Computed values

With r2SCAN+rVV10, we obtain for pyridine adsorbed on Si(100)-(2×1), with one F on each dimer atom (associative (non-dissociative) adsorption at 0.85 nm⁻²) (remark: at best metastable, as a reacted form is lower in r2SCAN+rVV10) a shortest bond from adsorbate N to surface Si of 1.93 angstrom, a maximum adsorption-induced C–N bond length change of 0.012 angstrom and a largest C-C bond length change upon adsorption of -0.011 angstrom.